Calculated properties

compound, space group, case, method, remark, result
AuCu6In, P-6m2, -, GGA-PBEsol, -, density of states within about 0.2 eV of the Fermi level 0.235 states/eV per atom
Rh5Pt4, I4/mmm, -, r²SCAN, -, density of states within about 0.2 eV of the Fermi level 1.684 states/eV per atom
AsS, P63/mmc, at 4.5 GPa, HSE06+D3(BJ), -, density of states within about 0.2 eV of the Fermi level 0.367 states/eV per atom
Nb6Cr2Sn, Imm2, -, GGA-PBEsol, -, density of states within about 0.2 eV of the Fermi level 1.025 states/eV per atom
VGaS2, R-3m, -, mBEEF, -, density of states within about 0.2 eV of the Fermi level 0.522 states/eV per atom; mean Fermi velocity 4.462 10⁵ m/s
W2GeSi3, Cm, -, r²SCAN, -, density of states within about 0.2 eV of the Fermi level 0.082 states/eV per atom
Bi2AsSeCl, I-4m2, -, r²SCAN, "doubtful: the average over energy may be far from the value at the Fermi level itself, and can even change the other way", density of states within about 0.2 eV of the Fermi level 0.063 states/eV per atom
LaPdCuZn, R3m, -1.5% (0001) biaxial strain, HSE, -, "density of states within about 0.2 eV of the Fermi level 0.473 states/eV per atom; mean Fermi velocity 5.875 10⁵ m/s; energy relative to the unstrained cell 4.652 meV/atom; mean in-plane stress, positive in tension -2.323 GPa"